Simulation summary

## wurtzite ZnO with Ge on 2.08% of the cation sites and compensating vacancies on 2.08% of the cation sites, stress-free, one quasi-random Zn46GeO48 cell, single domain
r²SCAN+rVV10 results
frozen-ion piezoelectric stress coefficient e33: -0.66 C m⁻²
relaxed-ion minus clamped-ion piezoelectric constant e33: 1.98 C m⁻²
clamped-ion component C33 of the elastic tensor: 310 GPa

## polar o-ZrO2 with 6.25% of the cations replaced by Nd and 1.56% of the O sites left vacant as compensation, (001) film at -2% biaxial strain, one quasi-random Zr30Nd2O63 cell, single domain, axis 1 the long one and 3 along the polarization as counted from fluorite
r²SCAN+rVV10 results
frozen-ion piezoelectric stress coefficient e33: 0.64 C m⁻²
relaxed-ion minus clamped-ion piezoelectric constant e33: -1.91 C m⁻²
clamped-ion component C33 of the elastic tensor: 427 GPa

## Sc-substituted wurtzite Zn0.67Mg0.33O (cation-site fraction 12.5%) with compensating cation vacancies (cation-site fraction 6.25%), stress-free, one quasi-random Zn23Mg16Sc6O48 cell, single domain
r²SCAN+rVV10 results
remark: functionals disagree widely
frozen-ion piezoelectric stress coefficient e33: -0.30 C m⁻²
relaxed-ion minus clamped-ion piezoelectric constant e33: 3.14 C m⁻²

## polar orthorhombic (Pca21) ZrO2 with Ba on 6.25% of the cation sites and Nb on 12.5% of the cation sites, stress-free, one quasi-random Zr26Nb4Ba2O64 cell, single domain, axis 1 the long one and 3 along the polarization as counted from fluorite
r²SCAN+rVV10 results
frozen-ion piezoelectric stress coefficient e33: 0.64 C m⁻²
relaxed-ion minus clamped-ion piezoelectric constant e33: -2.23 C m⁻²
clamped-ion component C33 of the elastic tensor: 399 GPa

## polar o-HfO2 with 6.25% of the cations replaced by Ho and 1.56% of the O sites left vacant as compensation, stress-free, one quasi-random Hf30Ho2O63 cell, single domain, axis 1 the long one and 3 along the polarization as counted from fluorite
r²SCAN+rVV10 results
frozen-ion piezoelectric stress coefficient e33: 0.58 C m⁻²
relaxed-ion minus clamped-ion piezoelectric constant e33: -1.93 C m⁻²
clamped-ion component C33 of the elastic tensor: 444 GPa